Task: estimate the r²SCAN result for RaAgF₄ in I4/mcm.
Answer: E(VB) − E(VB−1) in the spin channel of the valence-band maximum 0.00 eV

Q: What does r2SCAN+U give for BaZnVF7 in P21/c?
A: The E(VB) − E(VB−1) in the spin channel of the valence-band maximum is 0.00 eV and the depth of the opposite-spin valence-band top below the VBM is 2.16 eV.

Q: What does r²SCAN give for AcUPO₂ in Cmcm?
A: The E(VB) − E(VB−1) in the spin channel of the valence-band maximum is 0.00 eV.

Task: estimate the r²SCAN result for Na₃USn₂S₆ in C2/m.
Answer: E(VB) − E(VB−1) in the spin channel of the valence-band maximum 0.00 eV

Task: estimate the r²SCAN result for Sr₂AlOsO₆ in Fm-3m.
Answer: E(VB) − E(VB−1) in the spin channel of the valence-band maximum 0.48 eV

Task: estimate the r2SCAN+U+rVV10 result for BaCrCl₄ in C2/m.
Answer: E(VB) − E(VB−1) in the spin channel of the valence-band maximum 0.06 eV

Q: What does r2SCAN+rVV10 give for LiAgOsBr6 in P-31c?
A: The E(VB) − E(VB−1) in the spin channel of the valence-band maximum is 0.34 eV.

Q: What does r2SCAN+U give for CoWO3F2 in Cmcm?
A: The E(VB) − E(VB−1) in the spin channel of the valence-band maximum is 0.00 eV.